When the reaction O-SiH2I* + OH → O-SiHI* + H2O (hydrogen abstraction by a radical; following O-H* + SiH2I2 → O-SiH2I* + HI; the grafted Si is bonded to one O of the surface) on (101)-oriented alpha-cristobalite SiO2 with a silanol number of 4.9 OH/nm2 (all single silanols) (1.63 nm² cell) is calculated with transition-state theory on RPBE//r2SCAN+rVV10 (remark: not checked against measurements; a lower path may exist; depends by tenths of an eV on whether the radical is hydrogen-bonded; depends on whether the radical takes a hydrogen bond; the saddle may be that of another motion), the log10(r/s⁻¹) per free site from the gas at 1 Torr and 200 °C is 4.2, the log10(r/s⁻¹) per free site from the gas at 1 Torr and 300 °C is 4.2, the log10(r/s⁻¹) per free site from the gas at 1 Torr and 400 °C is 4.2 and the log10 of the rate constant (s⁻¹) for reaction from the adsorbed state at 100 °C is 11.9.

We ran TASK on an O vacancy close to the o-Hf0.5Zr0.5O2(100)/a-SiO2 heterointerface (1.8 Å into the orthorhombic Hf0.5Zr0.5O2 from interface 2) (remark: one site in one model; the same calculation in HSE06 missed its lab check) and found that its E_t − E_V (+2/+1, o-Hf0.5Zr0.5O2) is 3.45 eV, its E_t − E_V (+1/0, o-Hf0.5Zr0.5O2) is 3.63 eV and its E_t − E_V (0/-2, o-Hf0.5Zr0.5O2) is 4.52 eV.

We ran r2SCAN+rVV10 on manganese cluster (n = 2) on a monolayer MoTe2 support (lowest heaped or upright form) (remark: an atom lies within the surface) and found that its minimum Mn-Mn interatomic distance in the cluster is 2.21 Å, its min. distance to a surface tellurium atom is 2.42 Å, its overall charge state of the cluster from Bader charge analysis is 0.65 e, its total Hirshfeld spin moment of the cluster is 0.0 Bohr magnetons and its adhesion energy relative to the free cluster frozen in its supported geometry (positive = bound) is 2.31 eV.

We ran DFT (PBEsol) on diffusion of the pair of substitutional Cl and a vacancy on Ni sites in bulk MnP-type NiSi (remark: not checked against measurements; the defect's lowest form includes an antisite, and might come apart) and found that its barrier to migration is 2.17 eV.

When a native aluminum interstitial (Al_i) in alpha-Al2O3 (space group No. 167) (net spin 0 μB at charge -1 and 1 μB at charge -2, in a metastable form at charge -1) is calculated with HISS (remark: a lower electronic state was found; from an extrapolated curve; such values missed their lab check), the lattice relaxation energy in charge state -2, starting from the relaxed structure of charge state -1 is 2.76 eV and the mean number of phonons emitted (Huang–Rhys factor) on relaxing in charge state -2 from the charge -1 geometry is 49.

We ran r2SCAN+rVV10 on one CO2 molecule in amorphous GeSe2 network (at one cell's bottleneck, centred 2.62 Å from the nearest atom of the undisturbed glass, closest contact O to Se 2.85 Å) (remark: a learned potential made the glass; the top is approximate, as no saddle converged) and found that its jump distance is 3.0 Å, its max. net displacement of a matrix atom in the diffusion jump is 0.6 Å, its diffusion barrier of that individual hop from its less stable site, with coarser settings is 0.06 eV and its migration energy E_m for that individual jump from its deeper side, computed with coarser settings is 0.53 eV.

We ran DFT (PBEsol) on the band of the symmetric N-H stretch of NH2 bonded to Hf (3 modes per cell) at the reacting site before the step N-H* + N-Hf(NH2)3* → (N)2Hf(NH2)2* + NH3 (earlier: HfCl4 binds at N-H and loses Cl as HCl, then NH3 replaces the grafted group's Cl with NH2, releasing HCl (three times)) on β-Si3N4(0001) surface terminated with 6.0 NH2 and 6.0 NH per nm² (1.5 nm² cell) (remark: such values missed their lab check in r2SCAN+rVV10) and found that its harmonic freq. (intensity-weighted avg.) is 3397 cm^-1.

When the aqueous cleavage of the Si-Si bond of Si(SiH3)F2-SiH3 (a cluster model of silicon) by HF2⁻ (4 further explicit waters, etchant at 1 mol/L, associative path) is calculated with r2SCAN-D4/SMD//B3LYP-D4 (remark: this method missed its lab check; no saddle was found, so a constrained structure stands in for it), the activation free energy from the separated reactants to the first transition state (Si–F bond formation) at 25 °C is 30.4 kJ mol⁻¹.

When manganese replacing titanium (Mn_Ti) in anatase (O2Ti) (net spin 3 μB at charge 0 and 4 μB at charge -1) is calculated with r2SCAN + one-dimensional multiphonon theory with HSE06 coupling (remark: other routes probably dominate; such values missed their lab check badly, and real capture can be far faster), the direct multiphonon-emission cross section for conduction-band electron capture at 300 K, q = 0 is 1.7e-20 cm².

When a free-standing (110) film of 6 cation layers cut from rutile (P42/mnm) SnO2 (2×1 cell, bare, doped with 2 Ga for Sn and 1 O vacancy per 43 Å² cell, dopants in the middle layers) is calculated with one-shot HSE06 on r2SCAN+rVV10 orbitals and geometries (remark: not checked against measurements; the k-mesh can miss a band edge), the ionization potential (IP) at the face with the higher vacuum level is 8.64 eV, the ionisation energy I measured to the lower of the slab's two vacuum levels is 8.58 eV, the electron affinity χ on the side with the higher vacuum level is 6.34 eV, the E_EA on the low-vacuum-level side of the slab is 6.28 eV and the calculated E_g (counting any surface states) is 2.30 eV.

We ran DFT (PBEsol) on a step-edge kink (close-packed B step with triangular microfacets) on the (111) facet of Ir (space group No. 225) (unreconstructed, from the vicinal (17 19 9) surface with kinks 12.2 Å apart and terraces 7.8 Å wide, mean over the Ir atoms with 11 neighbours within 3.25 Å) and found that its atomic shift from the bulk-truncated position perpendicular to the vicinal plane (positive toward the vacuum) is 0.06 Å, its mean bond-length relaxation (d − d_bulk)/d_bulk is 0.0 % and its ε_d − E_F (occupied states only) is -3.58 eV.

When a surface Ta atom (bonded to H and 3 N; level with the adsorbate-free surface's top heavy atom; one of 2 alike) beside reacted hexafluoroacetylacetone (enol) (split into C5HF6O2 (on Ta) and H (on Ta)) on bare θ-TaN(0001), ending in Ta (coverage 1.12 per nm²) is calculated with RPBE ΔSCF on r2SCAN+rVV10 geometries (remark: its lab check passed, but had no case like this; the surface is metastable, as it has a lower form; its calibration, in a metal, may not carry over; other products may be lower), the Ta 4f7/2 core-level binding energy (CLBE, Fermi-level reference, aligned to one measured peak) is 22.75 eV.

When an O atom (bonded to 3 In and 1 Ga; 3.48 Å from the defect) at an O vacancy holding one H (charge -1; as H on metal; the missing O was bonded to 1 In, 2 Ga and 1 Zn; nearest metals Zn at 2.1 Å, In at 2.2 Å, Ga at 2.2 Å, Ga at 2.8 Å and Zn at 3.1 Å) in amorphous multicomponent oxide with In, Ga and Zn cations in a mole ratio of 1:4:1 is calculated with LAK on r2SCAN geometries (remark: such values missed their lab check; a learned potential made the glass; it may ionize in a larger cell; metals trap two of the electrons, and in HSE06 such forms are almost never as stable as charge +1), the NQCC C_Q for ¹⁷O is 2.78 MHz.

When BaZrO3 in the perovskite structure with 1 In and 1 F substituting for Zr and O, respectively, per 8 f.u. (lowest arrangement found, stress-free, space group Pm) is calculated with DFT (PBEsol) (remark: not checked against measurements; its symmetry isn't settled), the lowest optical phonon frequency at q = 0 (40-atom cell, no non-analytic correction) is 16 cm^-1 and the max. optical phonon freq. at Γ (40-atom cell, no NAC) is 782 cm^-1.

When an O atom (bonded to 2 In and 2 Ga at 1.93 to 2.26 Å) in amorphous In-Ga-Zn oxide (In:Ga:Zn = 2:3:1) (defect-free, quenched sample 5) is calculated with LAK on r2SCAN geometries (remark: such values missed their lab check; a learned potential made the glass), the NQCC C_Q for ¹⁷O is 2.32 MHz.

We ran r2SCAN+rVV10 on O2 on the fully Ge–H terminated Ge(111) surface (coverage 0.80 per nm², intact) (remark: at best metastable, as a reacted form is lower in r2SCAN+rVV10) and found that its minimum nonbonded O(ads)···H(surf) distance is 2.95 Å and its largest adsorption-induced change in O-O bond length is 0.001 Å.